First-principles data

orthorhombic Ca2SnO4 (100) (Pbam) (film 8.6 angstroms in thickness) was studied in optB88-vdW, where its VBM depth below vacuum equals 5.56 eV.

Within hybrid DFT (HSE06), the (11-20) surface of SrAgP (P63/mmc) (6.5 Å film) is found to have a VBM depth below vacuum of 4.30 eV.

The (101) surface of ScCuOS (P4/nmm) (13.2 Å film) was studied in hybrid DFT (HSE06), where its VBM depth below vacuum equals 5.07 eV.

monoclinic CaTiF6 (010) (C2/m) (film 11.6 angstroms in thickness) was studied in DFT (PBEsol), where its VBM depth below vacuum equals 8.74 eV.

monoclinic ZnSb2 (001) (P2_1/c) (film 8.6 angstroms in thickness) was studied in DFT (r2SCAN), where its VBM depth below vacuum equals 4.69 eV.

Within rVV10, a 2D sheet of orthorhombic Ga4Se3S (Pmc2_1) (2-layer-thick film) (remark: doubtful) is found to have a VBM depth below vacuum of 5.80 eV.

Within rev-vdW-DF2, a 2D sheet of triclinic Sn2SSe3 (P-1) (2-layer-thick film) is found to have a VBM depth below vacuum of 6.24 eV.

monoclinic Ba2Bi2S5 (110) (C2/m) (film 9.7 angstroms in thickness) was studied in DFT (r2SCAN), where its VBM depth below vacuum equals 3.96 eV.

Within mBEEF, the (010) surface of Ga2Al3PAs4 (Imm2) (8.0 Å film) is found to have a VBM depth below vacuum of 5.74 eV.

tetragonal HfWO4 (100) (P4/nmm) (film 3.5 angstroms in thickness) was studied in DFT (r2SCAN), where its VBM depth below vacuum equals 3.87 eV.

orthorhombic BiF3 (110) (Cmcm) (film 13.7 angstroms in thickness) was studied in HISS+SOC, where its VBM depth below vacuum equals 8.93 eV.

Within DFT (PBEsol), tetragonal Sc2MoO6 (001) (P4_2/mnm) (film 9.3 angstroms in thickness) is found to have a VBM depth below vacuum of 4.71 eV.

Within DFT (r2SCAN), monoclinic Cd2Hg3STe4 (010) (Cm) (film 4.5 angstroms in thickness) is found to have a VBM depth below vacuum of 5.48 eV.

monoclinic Sn2Te5 (100) (C2/m) (film 5.8 angstroms in thickness) was studied in DFT (PBEsol), where its VBM depth below vacuum equals 4.45 eV.

The (010) surface of BaO3 (Aea2) (14.3 Å film) was studied in TASK, where its VBM depth below vacuum equals 4.12 eV.

triclinic LiCdBO3 (001) (P-1) (film 5.5 angstroms in thickness) was studied in hybrid DFT (HSE06), where its VBM depth below vacuum equals 6.88 eV.